Computed values

- freestanding (011)-oriented Hf$_{0.5}$Zr$_{0.5}$O$_2$ thin film 8 cation layers thick, cut from the ferroelectric orthorhombic Pca2_1 phase, polar axis c, Hf and Zr in alternate planes, with 4 H2O taken up on each face and 1 × (H⁺ taken off on the positive face and H⁺ added on the negative face) per 37 Å² cell: r²SCAN+rVV10 (remark: not checked against measurements; some molecules are loosely bound and turn easily; sensitive to the arrangement of H) E$_{vac}$ at the face with positive polarisation charge referenced to E$_{vac}$ at the face with negative polarisation charge 1.26 eV